| Formula | System | Method | Remark | Result |
|---|---|---|---|---|
| bare (0001)-oriented cobalt surface | surface Co atom (bonded to 9 Co, and to I of the adsorbate; 0.1 Å above the adsorbate-free surface's top heavy atom; one of 4 alike) beside intact adsorbed SiH2I2, surface coverage 1.19 nm⁻² | r2SCAN ΔSCF on r2SCAN+rVV10 geometries | its lab check passed, but had no case like this; at best metastable, as a reacted form is lower; about the mean of a spin-split line | Co 2p3/2 CLS relative to the substrate component -0.14 eV; initial-state part of BE(Co 2p3/2) − BE(substrate Co 2p3/2) -0.20 eV; Co 2p3/2 final-state shift vs. the substrate line 0.06 eV |
| bare (0001)-oriented ruthenium surface | Co atom (bonded to 10 C) of intact adsorbed CoCp2, surface coverage 0.99 nm⁻² | RPBE ΔSCF on r2SCAN+rVV10 geometries | not checked against measurements; may be in another magnetic state; less sure for a transition metal in a compound | core-level Co 2p3/2 binding-energy shift (relative to Co bonded to 7 C in gaseous CoCp(CO)2, after adding the adsorbate-free surface's work function) -3.21 eV |